Computed values

Within transition-state theory on RPBE with r²SCAN+rVV10's prefactor, a single Ru adatom on Ir(111) (remark: the same calculation in r2SCAN+rVV10 missed its lab check on barriers; functionals disagree on its spin) is found to have a rate constant k_hop(25 °C) per path, easiest direction of 4.5e+07 s⁻¹, a rate constant k_hop(100 °C) per path, easiest direction of 4e+08 s⁻¹, a rate constant k_hop(250 °C) per path, easiest direction of 4.7e+09 s⁻¹ and a rate constant k_hop(400 °C) per path, easiest direction of 1.9e+10 s⁻¹.
The band of the Si-O stretch of O bonded to Hf and Si (the higher in wavenumber of 2 such; one mode per cell) at the reacting site after the step O-H* + O-Hf(NEtMe)3* → (O)2Hf(NEtMe)2* + HNEtMe (earlier: Hf(NEtMe)4 binds at O-H and loses NEtMe as HNEtMe) on a-SiO2 terminated by OH at an areal density of 4.1 nm⁻² (supercell cross-section 1.5 nm²) was studied in PBEsol (remark: not checked against measurements; one small patch, and a learned potential made the glass; the product may have lower forms), where its IR band intensity per simulation cell (electric field along the surface normal) equals 150 km/mol.
interstitial O in non-crystalline In-Ga oxide of metal ratio In:Ga = 1:5 was studied in HSE06 (relaxed in HSE06) (remark: a learned potential made the glass; not checked against measurements, and a related check on crystals missed), where its standard deviation over sites of the effective correlation energy U equals 0.29 eV.
Within r²SCAN+rVV10, a substrate-free HfO2 film 6 cation layers thick, cut parallel to the (001) plane of the monoclinic P21/c crystal (O → 2 Cl substitution, 1 per 26 Å² on each side) (remark: not checked against measurements) is found to have an average Bader charge per cation in cation layer 1 from each surface, both sides averaged of 2.57 e, an average Bader charge per cation in cation layer 2 from each surface, both sides averaged of 2.65 e and an average Bader charge per cation in cation layer 3 from each surface, both sides averaged of 2.66 e.
The reaction Si-N + HF → Si-F + H-N of one molecule with one Si-N bond in Si3N4 (amorphous) (scission of one 1.66 Å bond chosen for its low-energy product, with 4 N around the attacked silicon and 2 Si subtending 113° at the leaving nitrogen) was studied in PBE0-D3(BJ) on r²SCAN+rVV10 geometries (remark: a learned potential made the glass; the molecule splits at another bond first; the attacked bond doesn't fully break), where its computed E_g (supercell, Γ, product state) equals 5.17 eV.
A complex of a H interstitial defect and B incorporated on the Ge sublattice in zincblende SiGe (#216) (an ordered alloy, charge -1, spin 1/2, about C3v symmetry, nucleus: Si with 4 Ge at 2.40 to 2.41 Å, 6.79 Å from the atom with the most spin, mean of 3 alike) was studied in HSE06 (remark: this charge is never the stable one; probably depends on the cell's size; rough, as it's sensitive to the k-mesh; the isotropic part lacks core polarization), where its isotropic ²⁹Si hyperfine parameter A_iso equals -8.85 MHz and its axial spin-dipolar term b of the ²⁹Si A-tensor (A∥ = a_iso + 2b) equals -0.03 MHz.
Within r2SCAN, hexagonal AlMgY (#189) is found to have an a-axis lattice constant of 7.367 angstrom and a c lattice constant of 4.543 angstrom.
Within HISS, N on O's site in amorphous In-Ga oxide (In:Ga = 2:1) (at an O site originally bonded to Ga at 1.92 Å, Ga at 1.93 Å, In at 2.12 Å, In at 2.17 Å, Fermi level at the conduction band minimum, against ½N2 and ½O2) (remark: a learned potential made the glass; not checked against measurements, and a related check on crystals missed; a single hole may be bound too weakly; one site in one model) is found to have a formation energy of the defect in the 0 charge state of 5.31 eV.